Simulation summary

crystal, case, functional, remark, binding energy (positive if bound) relative to interstitial F 5.7 Å into the amorphous SiO2 (Fermi level at the VBM of β-Ga2O3) [eV], binding energy (positive if bound) relative to interstitial F 5.7 Å into the amorphous SiO2 (Fermi level at mid-gap of β-Ga2O3) [eV], binding energy (positive if bound) relative to interstitial F 5.7 Å into the amorphous SiO2 (Fermi level at the CBM of β-Ga2O3) [eV]
F-decorated V_O near the interface between amorphous SiO₂ and the (2̄01) face of β-Ga₂O₃, "β-Ga₂O₃, 1.0 Å from interface 1", DFT (r2SCAN), one site in one model; not checked against measurements, 1.17, 1.82, 1.35